First-principles data

C (Fd-3m, No. 227), Fe_i, 1 × 10²⁰ cm⁻³ defects in the +1 charge state, 1 unpaired electron each, excluding scattering by free carriers
functional: HSE06 (partly with r2SCAN force constants) + T-matrix and Boltzmann transport
remark: the same calculation in r2SCAN missed its lab check on dopants that give free carriers; leaves out scattering by the defect's spin or reorientation; from a small supercell, whose images affect the defect strongly
decrease in the lattice contribution to the thermal conductivity at room temperature: 85 %
300 K thermal resistivity rise due to defects: 2.2 m K/kW

a-InZnO (In:Zn = 1:3), Zn atom (bonded to 4 O; 2.79 Å from the defect) at interstitial H (charge -1; as H on metal; nearest metals Zn at 1.7 Å, Zn at 1.7 Å, In at 2.6 Å, Zn at 2.8 Å and Zn at 3.0 Å)
functional: DFT-r2SCAN
remark: not checked against measurements; a learned potential made the glass; usually not the lowest form at this charge; includes a lasting rearrangement of the glass; without the cell's charged background, about 0.2 eV higher per unit of positive charge; with the core hole its sign may differ
initial-state zinc 1s core-electron binding energy minus its mean value in the film without defects: 0.11 eV
initial-state ΔBE(Zn 1s) vs. the same atom without the defect: -0.09 eV

InGaZnO4 (amorphous, quench rate = 270 K/ps), Ga atom (bonded to 5 O; 2.41 Å from the defect) at interstitial H (charge -1; as a hydroxyl; nearest metals Zn at 2.4 Å, Ga at 2.4 Å, Ga at 2.8 Å, Ga at 3.4 Å and Ga at 3.6 Å)
functional: DFT-r2SCAN
remark: not checked against measurements; a learned potential made the glass; metals trap two of the electrons, and in HSE06 such forms are almost never as stable as charge +1; includes a lasting rearrangement of the glass; without the cell's charged background, about 0.2 eV higher per unit of positive charge; with the core hole its sign may differ
initial-state gallium 1s core-electron binding energy minus its mean value in the film without defects: -0.14 eV
initial-state ΔBE(Ga 1s) vs. the same atom without the defect: 0.03 eV

non-crystalline In–Ga–Zn oxide with [In]:[Ga]:[Zn] = 1:1:2, In atom (neighbours O at 2.03, 2.05, 2.05 and 2.09 Å; nearest metal In at 3.27 Å; 2.46 Å from the defect) at an O vacancy (charge +2; the missing O was bonded to 2 In and 1 Ga; nearest metals In at 2.2 Å, Ga at 2.5 Å, In at 2.5 Å, Zn at 3.4 Å and In at 3.9 Å)
functional: LAK ΔSCF on r2SCAN geometries
remark: not checked against measurements; a learned potential made the glass; includes a lasting rearrangement of the glass; without the cell's charged background, about 0.2 eV higher per unit of positive charge
In 3d core-level shift (CLS) from the mean In binding energy in the pristine film: -0.28 eV

non-crystalline In–Ga–Zn oxide with [In]:[Ga]:[Zn] = 1:1:4, O atom (neighbours Zn at 1.95 Å (which has 4 O), In at 2.11 Å (5 O), In at 2.18 Å (5 O), Zn at 2.21 Å (5 O); 2.82 Å from the defect) at an O vacancy (charge +2; the missing O was bonded to 1 In and 3 Zn; nearest metals Zn at 2.4 Å, Zn at 2.4 Å, Zn at 2.4 Å, In at 2.6 Å and Zn at 3.1 Å)
functional: LAK with a full core hole on r2SCAN geometries
remark: such values missed their lab check; a learned potential made the glass; includes a lasting rearrangement of the glass
E_onset(with defect) − E_onset(without defect) for the same atom's O K-edge absorption: -0.60 eV
O K-edge XANES centroid shift (same atom, with defect minus without): 0.02 eV

hydroxylated (101) face of α-cristobalite SiO2 with 4.9 OH nm⁻² present as single silanols, band of the bend of CH bonded to two C (mixed with the rock of CH3 bonded to O; the 2nd highest in wavenumber of 7 such; 2 modes per cell) at the reacting site after the step O-H* + SiPh(OMe)3 → O-SiPh(OMe)2* + MeOH, simulation cell of 1.6 nm²
functional: DFT-PBEsol
remark: not checked against measurements; the product may have lower forms
integrated IR absorption intensity per cell, polarised along the surface normal: 6.0 km/mol

Mo substituting for Si at the (112)[1-10] symmetric tilt grain boundary in C11b MoSi2, 1.22 solute atoms per nm²
functional: RPBE
remark: not checked against measurements
ΔE_seg, most stable site, referenced to the like site in bulk MoSi2 (negative for binding): -2.56 eV

rutile TiO2 supercell (8 formula units) containing 1 oxygen vacancy and 2 Al substituting for Ti, most energetically favorable configuration examined, (110) film epitaxially constrained to the SnO2 lattice, symmetry P1
functional: r2SCAN+rVV10
remark: not checked against measurements
mean Al–X distance (X = bonded atom): 1.916 Å
smallest nearest-neighbor distance around Al: 1.819 Å
effective CN of Al atoms: 5.3
maximum displacement d_max of Al from its ideal site: 0.37 Å
mean Ti–X distance (X = bonded atom): 1.902 Å
smallest nearest-neighbor distance around Ti: 1.763 Å

clean Si(001)-2×1 at an in-plane strain of −1.5%, reaction C (second layer) + Si (top layer) → C (top layer) + Si (second layer) (direct exchange between the top two layers; the two bonded atoms swap places directly, with no adatom or vacancy to help), surface supercell of 2.29 nm²
functional: transition-state theory on RPBE//r2SCAN+rVV10
remark: not checked against measurements; a bare dimer is flat rather than buckled in some state
common logarithm of the reaction rate constant over the barrier (s⁻¹) at T = 400 °C: -4.0
common logarithm of the reaction rate constant over the barrier (s⁻¹) at T = 600 °C: 0.0
common logarithm of the reaction rate constant over the barrier (s⁻¹) at T = 800 °C: 2.4
common logarithm of the reaction rate constant over the barrier (s⁻¹) at T = 1000 °C: 4.1

YPt2Si2 (P4/nmm, No. 129), structure optimized with r2SCAN
functional: r2SCAN + Boltzmann transport with a constant mean free path
remark: not checked against measurements
relative resistivity change in a transverse magnetic field (orbital effect, averaged over three axes, B times mean free path of 100 T nm): 2.6 %
relative resistivity change in a transverse magnetic field (orbital effect, averaged over three axes, B times mean free path of 1000 T nm): 56 %
longitudinal orbital MR (three-axis average, field × mean free path = 100 T nm): 1.1 %
longitudinal orbital MR (three-axis average, field × mean free path = 1000 T nm): 15 %

CH3N(C)CH2CCH2* → CH3N(C)CH2CCH* + H* on Ni(111)
functional: optB88-vdW//rev-vdW-DF2
remark: not checked against measurements
reaction energy for separately adsorbed reactants and products: -0.68 eV

NO(ads) on NiAl(110) with Al/Ni termination
functional: detailed balance with unit sticking on RPBE//rev-vdW-DF2
remark: the same calculation in rev-vdW-DF2 missed its lab check on binding energies
base-10 logarithm of the desorption rate constant in s⁻¹ at 200 °C: 5.9
base-10 logarithm of the desorption rate constant in s⁻¹ at 300 °C: 7.8
base-10 logarithm of the desorption rate constant in s⁻¹ at 400 °C: 9.1

clean (110) surface of GaAs, surface As atom (bonded to 3 Ga, and to Si of the adsorbate; 0.4 Å below the adsorbate-free surface's top heavy atom) beside reacted SiCl4 (split into Cl3Si (on As) and Cl (on Ga)), θ = 0.74 nm⁻²
functional: HSE06 ΔSCF on r2SCAN+rVV10 geometries
remark: its lab check passed, but had no case like this; its calibration, in a metal, may not carry over; other products may be lower
As 3d5/2 core-level binding energy (CLBE, from the surface's pre-adsorption vacuum level, aligned to one measured peak): 46.41 eV

VSi2 (P6222, No. 180), interstitial vanadium
functional: DFT-PBEsol
remark: the same calculation in r2SCAN missed its lab check on diffusion in compounds; a lower path may exist
in-plane migration energy Em (⊥ c): 1.32 eV
sum of defect formation energy and basal-plane migration barrier, stoichiometric crystal at 300 °C: 6.91 eV
basal-plane migration barrier relative to the lowest metastable state on the path: 0.90 eV

TiAl (P4/mmm, No. 123), randomly located aluminum vacancy defects (V_Al), concentration 12% on the aluminum sublattice, 5.9 per 100 sites overall
functional: r2SCAN on PBEsol geometries
rough proportion of the projected density of states (PDOS) at the Fermi energy due to titanium: 98 %
rough proportion of the projected density of states (PDOS) at the Fermi energy due to aluminum: 2 %

Rh2Si (Pnma, No. 62), migration of a lattice Rh atom into a neighboring V_Rh site, migration path of length 2.77 Å and fractional vector [0.32, -0.5, 0.13], initial site Rh 4c with closest neighbor Si at 2.47 Å, final site Rh 4c with closest neighbor Si at 2.39 Å
functional: r2SCAN + a wind-force scattering model
remark: this method missed its lab check; its sign is often wrong in transition metals
wind effective charge–resistivity product K for current along the hop direction (negative if the atom is pushed with the electrons): -251 μΩ·cm
electron-wind parameter K (Z*w ρ) for I ∥ a, counted negative when the wind drives the atom along the electron flow: -83 μΩ·cm
electron-wind force coefficient K, Z_wind × ρ, b-axis current (minus sign means driven along the electron flow): -367 μΩ·cm